Computed values

Task: estimate the DFT (LDA) result for h-boron nitride.
Answer: lowest optical phonon at the zone centre (negative if imaginary) 56.34 cm⁻¹

Q: What does DFT-PBE give for niccolite (nickel arsenide) (under 2.5 GPa)?
A: The change in volume is -1.821 %.

Task: estimate the revTPSS result for Mg3Al2N4 in C2/c.
Answer: calculated smallest direct gap 2.670 eV

Q: What does MACE-MPA-0 (machine-learned potential) give for BiIn3O6 in R3?
A: The elastic constant C44 is 52.12 GPa, the Poisson's ratio (Hill average) is 0.331, the longitudinal speed of sound in a polycrystal is 5.100 km/s, the transverse speed of sound in a polycrystal is 2.566 km/s and the elastic Debye temperature is 354.9 K.

Task: estimate the WC result for rhombohedral cesium germanium bromide in R3m (biaxially strained by +2% in the (0001) plane, cell otherwise fixed).
Answer: calculated band gap 1.68 eV

Task: estimate the DFT-PBE result for Nb4Pd3P8 in P-4m2 (at 3 GPa).
Answer: change in volume -1.789 %

Task: estimate the DFT-PBE result for GeMgNSb in P3m1.
Answer: elastic constant C33 89.17 GPa, elastic constant C44 9.66 GPa and Poisson's ratio (Hill average) 0.302

Task: estimate the DFT-PBE result for MgSe2Zn in P3m1.
Answer: elastic constant C13 31.02 GPa, elastic constant C33 91.29 GPa and elastic constant C44 16.55 GPa